Calculated properties

## extra H atom at an interstitial site near the amorphous Y2O3/amorphous SiO2 interface, depth of 1.3 Å in amorphous SiO2 from interface 1, 1 O neighbor(s) in charge state +1, 1 Si neighbor(s) in charge state -1
HSE06 results
remark: one site in one model; includes a wider rearrangement of the stack; not converged with the cell's size; this method missed its lab check
effective correlation energy U_eff at charge state 0: -4.80 eV

## N vacancy near the interface of SiO2 on Si3N4 (model 2), 6.3 Å deep in the a-Si3N4 layer measured from interface 2, bonded to 3 Si
TASK results
remark: one site in one model; the defect moves or rebonds away from this site; not converged with the cell's size; the same calculation in HSE06 missed its lab check
effective correlation energy U_eff at charge state -1: 1.06 eV
effective correlation energy U_eff at charge state -2: 0.34 eV

## C interstitial near the SiO2/4H-SiC(1-100) interface, 1.0 Å into the amorphous SiO2 from interface 2, bonded to 1 C + 1 O at charge +2, bonded to 1 C + 1 O + 1 Si at charge -2
HISS results
remark: one site in one model; includes a wider rearrangement of the stack; the defect moves or rebonds away from this site; not converged with the cell's size; the same calculation in HSE06 missed its lab check
effective correlation energy U_eff at charge state +1: -0.11 eV
effective correlation energy U_eff at charge state 0: 3.98 eV
effective correlation energy U_eff at charge state -1: 0.27 eV

## Al vacancy near the interface of a SiO2 layer on the polar faces of Al0.25Ga0.75N, 3.1 Å into the Al0.25Ga0.75N from interface 1, the metal face, (0001), of Al0.25Ga0.75N against SiO2, site bonded to 4 N
r2SCAN results
remark: one site in one model; the defect moves or rebonds away from this site; not converged with the cell's size; an unsure charge correction; the same calculation in HSE06 missed its lab check
effective correlation energy U_eff at charge state +3: 0.98 eV

## an O vacancy near the interface of SiO2 on GaN(1-100), 4.5 Å into the amorphous SiO2 from interface 1, at a site bonded to 2 Si
HSE06 results
remark: one site in one model; not converged with the cell's size; this method missed its lab check
effective correlation energy U_eff at charge state +1: -1.10 eV

## near-interface H interstitial in the o-HfO2(100)/a-SiO2 stack, 3.5 Å deep on the o-HfO2 side of interface 1, +1 charge state bonded to 1 O, -1 charge state bonded to 3 Hf
r2SCAN results
remark: one site in one model; the H stays a proton, with its electrons on the stack's own atoms; the same calculation in HSE06 missed its lab check
effective correlation energy U_eff at charge state 0: -2.90 eV

## Ga substituting for As near the interface of Al2O3 with the cation-terminated In0.5Ga0.5As(001) surface, in the In0.5Ga0.5As slab, 4.7 Å away from its lower cation-terminated (001) boundary with Al2O3 (interface no. 2), bonded neighbours 2 Ga and 2 In
HISS results
remark: one site in one model; not converged with the cell's size; the same calculation in HSE06 missed its lab check
effective correlation energy U_eff at charge state +1: 0.20 eV
effective correlation energy U_eff at charge state 0: 0.46 eV
effective correlation energy U_eff at charge state -1: 0.36 eV

## interstitial H near the interface of amorphous ZrO2 on amorphous Al2O3, 0.3 Å into the amorphous Al2O3 from interface 2, bonded to 1 O at charge +1, bonded to 2 Zr at charge -1
HSE06 results
remark: one site in one model; the H stays a proton, with its electrons on the stack's own atoms; its depth differs with its charge; this method missed its lab check
effective correlation energy U_eff at charge state 0: -2.39 eV

## extra O atom at an interstitial site near the amorphous HfO2/amorphous In2O3 interface, 1.7 Å into the amorphous HfO2 from interface 2, bonded to 2 In + 1 O at charge +2, bonded to 2 Hf + 1 In at charge -2
r2SCAN results
remark: one site in one model; not converged with the cell's size; its depth differs with its charge; the same calculation in HSE06 missed its lab check
effective correlation energy U_eff at charge state +1: -0.23 eV

## gallium vacancy near the heterointerface of pseudomorphic Al0.5Ga0.5N grown on GaN(0001), 1.6 Å deep in GaN from interface 2, the N-polar (000-1) face of GaN in contact with Al0.5Ga0.5N, 4-fold N coordinated
TASK results
remark: one site in one model; the defect moves or rebonds away from this site; a broken-symmetry spin state; the same calculation in HSE06 missed its lab check
effective correlation energy U_eff at charge state +1: 0.20 eV

## a Si vacancy near the interface of SiO2 on relaxed Si0.5Ge0.5(001), 1.8 Å into the Si0.5Ge0.5 from interface 2, at a site bonded to 1 Ge + 1 O + 2 Si
TASK results
remark: one site in one model; the defect moves or rebonds away from this site; includes a wider rearrangement of the stack; not converged with the cell's size; the same calculation in HSE06 missed its lab check
effective correlation energy U_eff at charge state +1: 0.35 eV
effective correlation energy U_eff at charge state 0: 0.33 eV

## O interstitial near the interfaces of a HfO2/SiO2/Si(110) gate stack, 1.6 Å into the amorphous HfO2 from interface 3, the second interface of SiO2 with HfO2, bonded to 2 Hf + 1 O at charge 0, bonded to 3 Hf at charge -2
r2SCAN results
remark: one site in one model; the defect moves or rebonds away from this site; its depth differs with its charge; the same calculation in HSE06 missed its lab check
effective correlation energy U_eff at charge state -1: -0.86 eV